| Crystal | Space group | Case | Method | Remark | Surface energy [J/m2] |
|---|---|---|---|---|---|
| β-NaS | - | (11$\bar{2}$0) surface plane, thickness t = 11.3 Å | DFT (PBEsol) | doubtful: it includes the strain energy of another functional's geometry | 0.4 |
| rhombohedral BaMgC$_2$O$_6$ | #166 | (11$\bar{2}$0) surface plane, thickness t = 7.5 Å | DFT (PBEsol) | - | 0.8 |